DFT results

Within DFT (r2SCAN), a Mg-on-Si substitution next to a S-on-O substitution in α-quartz silicon dioxide (q = 0) is found to have a net atomic charge from Bader analysis for one Si atom 4.4 Å from the center of the defect of 3.22 e and a net atomic charge from Bader analysis for one O atom 4.5 Å from the center of the defect of -1.62 e.
A Si atom (bonded to 4 O at 1.60 to 1.65 Å; 3.3 Å into the amorphous SiO2 from the electrode's outer plane) in a stack of amorphous SiO2 between W(110) electrodes with 1.8 more O per nm² was studied in DFT (r2SCAN) (remark: one small model of the interface; the stack has a lower, rebuilt form), where its Bader atomic charge Q_B(Si) in the electronic ground state equals 3.35 e and its occupancy gain of the atom carrying the core hole (states within about ±1 eV of E_F) equals 0.04.
N on C's site next to a vacancy of C in 4H-SiC [P63mc] (4H polytype, charge +1, on the C site with 4 Si at 1.89 Å and the C site with 4 Si at 1.88 to 1.90 Å) was studied in DFT (r2SCAN), where its net atomic charge from Bader analysis for one Si atom 1.0 Å from the center of the defect equals 1.86 e, its net atomic charge from Bader analysis for one Si atom 2.3 Å from the center of the defect equals 2.06 e, its net atomic charge from Bader analysis for one Si atom 2.4 Å from the center of the defect equals 2.77 e, its net atomic charge from Bader analysis for one Si atom 2.5 Å from the center of the defect equals 2.78 e, its q_Bader(C) averaged over 2 atoms 2.5 Å from the defect center equals -2.63 e and its net atomic charge from Bader analysis for one Si atom 2.6 Å from the center of the defect equals 2.00 e.
A surface Si atom (bonded to 3 N, and to Br of the adsorbate; 1.3 Å below the adsorbate-free surface's top heavy atom) beside reacted HfBr4 (split into Br3Hf (on N) and Br (on Si)) on amorphous Si3N4 with 4.3 NH2 and 4.3 NH per nm² (coverage 0.86 per nm²) was studied in r2SCAN on r2SCAN+rVV10 geometries (remark: one small patch, and a learned potential made the glass; the surface is metastable, as it has a lower form; other products may be lower), where its Bader effective charge of silicon in the ground state equals 2.99 e and its Bader charge on Si in the core-hole state, including the charge of the hole equals 2.68 e.
A surface Si atom (bonded to 4 Ni and Si, and to Cl of the adsorbate; 0.1 Å above the adsorbate-free surface's top heavy atom) beside reacted SiHCl3 (split into Cl2HSi (on Ni and Si) and Cl (on Si)) on clean NiSi(010) (Pnma setting, b the shortest axis) (adsorbate coverage of 0.89 per nm²) was studied in r2SCAN on r2SCAN+rVV10 geometries (remark: the thin slab distorts; the surface is metastable, as it has a lower form; other products may be lower), where its Bader effective charge of silicon in the ground state equals 0.85 e and its Bader charge on Si in the core-hole state, including the charge of the hole equals 0.07 e.
A Si atom (bonded to 2 N and 2 C) of intact adsorbed SiMe2(NMe2)2 on O(2×2)/Ru(0001) surface with hcp-site O at 1/4 ML coverage (adsorbate coverage of 0.99 per nm²) was studied in r2SCAN on r2SCAN+rVV10 geometries (remark: the hole is probably overscreened in this small cell), where its Bader charge on Si in the core-hole state, including the charge of the hole equals 2.47 e and its number of electrons gained by the adsorbate on core-hole formation from Bader analysis, which overestimates the charge transfer equals 0.43.
Within r2SCAN on r2SCAN+rVV10 geometries, a Si atom (in H7NSi3; bonded to 2 H and N, and to 2 W of the surface; Si-N 1.82 Å, Si-surface W 2.53 to 2.65 Å) of reacted trisilylamine (split into H8NSi3 (on W) and H (on W)) on clean W(110) surface (adsorbate coverage of 0.88 per nm²) (remark: other products may be lower) is found to have a Bader effective charge of silicon in the ground state of 1.94 e, a Bader charge on Si in the core-hole state, including the charge of the hole of 1.02 e and a number of electrons gained by the adsorbate on core-hole formation from Bader analysis, which overestimates the charge transfer of 1.25.
Within r2SCAN on r2SCAN+rVV10 geometries, a surface Si atom (bonded to 3 Co and 2 Si, and to B of the adsorbate; level with the adsorbate-free surface's top heavy atom) beside reacted B2H6 (split into B2H5 (on Co and Si) and H (on Co)) on bare CoSi2(111) slab whose topmost trilayer is Si–Co–Si (adsorbate coverage of 0.91 per nm²) (remark: other products may be lower) is found to have a Bader effective charge of silicon in the ground state of 0.93 e and a Bader charge on Si in the core-hole state, including the charge of the hole of -0.36 e.
Within r2SCAN on r2SCAN+rVV10 geometries, a surface Si atom (bonded to 3 Si, and to F of the adsorbate; 0.3 Å below the adsorbate-free surface's top heavy atom; one of 3 alike) beside reacted SF4 (split into FS (on Si) and 3 × F (on Si)) on clean (100) surface of silicon with p(2×2) ordering of buckled dimers (adsorbate coverage of 0.85 per nm²) (remark: other products may be lower) is found to have a Bader effective charge of silicon in the ground state of 0.80 e, a Bader charge on Si in the core-hole state, including the charge of the hole of -0.20 e and a spread of initial-state Si 2p3/2 binding-energy shifts over like sites (maximum minus minimum) of 0.28 eV.
Within r2SCAN on r2SCAN+rVV10 geometries, a Si atom (in ClH2Si; bonded to 2 H and Cl, and to O of the surface) of reacted SiH2Cl2 (split into ClH2Si (on O and Zn) and Cl (on Ga)) on bare amorphous InGaZnO4 substrate (adsorbate coverage of 0.86 per nm²) (remark: one small patch, and a learned potential made the glass; other products may be lower) is found to have a Bader effective charge of silicon in the ground state of 2.81 e, a Bader charge on Si in the core-hole state, including the charge of the hole of 2.27 e and a number of electrons gained by the adsorbate on core-hole formation from Bader analysis, which overestimates the charge transfer of 0.34.
A Si atom (bonded to H and 3 Cl, and to O of the surface) of intact adsorbed SiHCl3 on amorphous Al2O3 with 7.2 OH per nm² (coverage 0.90 per nm²) was studied in r2SCAN on r2SCAN+rVV10 geometries (remark: one small patch, and a learned potential made the glass; the surface is metastable, as it has a lower form; at best metastable, as a reacted form is lower; a bond of the surface opens), where its Bader effective charge of silicon in the ground state equals 2.88 e, its Bader charge on Si in the core-hole state, including the charge of the hole equals 2.23 e and its number of electrons gained by the adsorbate on core-hole formation from Bader analysis, which overestimates the charge transfer equals 0.23.
Within DFT (r2SCAN), Si migration by the interstitial mechanism in Ti2AlN [P63/mmc] is found to have a Bader charge on Si in the most stable configuration of -2.95 e, a magnetic moment of the silicon atom in the minimum-energy configuration of 0.0 Bohr magnetons, a ground-state relaxation volume of 8.4 Å^3, a d_min(Si-Al) in the lowest-energy configuration of 2.28 Å and a d_min(Si-Ti) in the lowest-energy configuration of 2.72 Å.
Within r2SCAN on r2SCAN+rVV10 geometries, a Si atom (bonded to O and 3 C) of intact adsorbed SiMe3(OH) on clean RuAl(110) surface (adsorbate coverage of 1.00 per nm²) (remark: the hole is probably overscreened in this small cell) is found to have a Bader charge on Si in the core-hole state, including the charge of the hole of 2.21 e and a number of electrons gained by the adsorbate on core-hole formation from Bader analysis, which overestimates the charge transfer of 0.36.
Within r2SCAN on r2SCAN+rVV10 geometries, a Si atom (bonded to H and 3 C) of intact adsorbed SiHMe3 on clean TiN(100) surface (adsorbate coverage of 0.86 per nm²) is found to have a Bader effective charge of silicon in the ground state of 2.75 e.
A Si atom (bonded to N and 3 C) of intact adsorbed SiMe3(NMe2) on bare Co(0001) (coverage 1.19 per nm²) was studied in r2SCAN on r2SCAN+rVV10 geometries (remark: the hole is probably overscreened in this small cell), where its Bader charge on Si in the core-hole state, including the charge of the hole equals 2.06 e and its number of electrons gained by the adsorbate on core-hole formation from Bader analysis, which overestimates the charge transfer equals 0.38.
Within r2SCAN on r2SCAN+rVV10 geometries, a Si atom (bonded to 3 C and Cl) of intact adsorbed SiMe3Cl on Ir(111)-(2×2) with 0.25 ML of O in fcc sites (adsorbate coverage of 0.98 per nm²) (remark: at best metastable, as a reacted form is lower) is found to have a Bader effective charge of silicon in the ground state of 2.77 e, a Bader charge on Si in the core-hole state, including the charge of the hole of 1.80 e and a number of electrons gained by the adsorbate on core-hole formation from Bader analysis, which overestimates the charge transfer of 0.44.
Si interstitial in a-W2N (initial guess: largest voids, structure relaxed, mean across sites) was studied in DFT (r2SCAN) (remark: a learned potential made the glass), where its electrons lost by Si at its resting site (Bader analysis) equals 0.56 e, its V_B(Si), relaxed site equals 12.0 Å^3, its Si magmom, relaxed site equals 0.0 Bohr magnetons and its separation of the silicon atom from its closest neighbor in the relaxed state equals 1.94 Å.
Within DFT (r2SCAN), a Si interstitial in zinc-blende Si0.5Ge0.5 (ordered alloy, charge state 0) (remark: leaves out electrons in basins with no nucleus) is found to have a net atomic charge from Bader analysis for one Si atom 1.3 Å from the center of the defect of 0.04 e, a net atomic charge from Bader analysis for one Ge atom 1.4 Å from the center of the defect of -0.06 e, a net atomic charge from Bader analysis for one Si atom 1.7 Å from the center of the defect of -0.16 e, a net atomic charge from Bader analysis for one Ge atom 2.8 Å from the center of the defect of -0.37 e, a q_Bader(Ge) averaged over 2 atoms 3.1 Å from the defect center of -0.39 e and a net atomic charge from Bader analysis for one Si atom 3.1 Å from the center of the defect of 0.35 e.
Within r2SCAN on r2SCAN+rVV10 geometries, a Si atom (bonded to 3 H and N; one of 2 alike) of gaseous disilazane (isolated molecule) is found to have a Bader effective charge of silicon in the ground state of 2.73 e and a Bader charge on Si in the core-hole state, including the charge of the hole of 2.16 e.
Within r2SCAN on r2SCAN+rVV10 geometries, a Si atom (bonded to F and 3 C) of intact adsorbed SiMe3F on clean NiAl(110) surface (adsorbate coverage of 1.08 per nm²) is found to have a Bader effective charge of silicon in the ground state of 2.89 e.
A Si atom (bonded to 4 Cl) of intact adsorbed SiCl4 on clean Mo(110) surface (adsorbate coverage of 0.89 per nm²) was studied in r2SCAN on r2SCAN+rVV10 geometries (remark: at best metastable, as a reacted form is lower), where its Bader effective charge of silicon in the ground state equals 2.84 e, its Bader charge on Si in the core-hole state, including the charge of the hole equals 1.78 e and its number of electrons gained by the adsorbate on core-hole formation from Bader analysis, which overestimates the charge transfer equals 1.08.
A Si atom (in SiH3; bonded to 3 H, and to O of the surface) of reacted SiH4 (split into SiH3 (on O) and H (on Zr)) on clean monoclinic ZrO2(-111) slab (adsorbate coverage of 0.75 per nm²) was studied in r2SCAN on r2SCAN+rVV10 geometries (remark: other products may be lower), where its Bader effective charge of silicon in the ground state equals 2.77 e, its Bader charge on Si in the core-hole state, including the charge of the hole equals 2.17 e and its number of electrons gained by the adsorbate on core-hole formation from Bader analysis, which overestimates the charge transfer equals 0.33.
Within DFT (r2SCAN), a Si-on-W substitution in WN (tungsten mononitride) [No. 221] is found to have a Bader charge on Si of 2.33 e, a μ(Si) of 0.0 Bohr magnetons, a relaxation volume of -5.2 Å^3 and a shortest silicon-nitrogen distance of 1.94 Å.
Within DFT (r2SCAN), Si diffusing by the vacancy mechanism in TaN (tantalum mononitride) [No. 187] (N-site substitutional–vacancy pair, vacancy also on the N site) is found to have a net Bader charge of the Si atom in the transition state of -0.34 e, a μ(Si) at the transition state of 0.0 Bohr magnetons, a relaxation volume at the saddle point of 13.6 Å^3, a minimum Si-N distance at the transition state of 2.04 Å and a minimum Si-Ta distance at the transition state of 2.32 Å.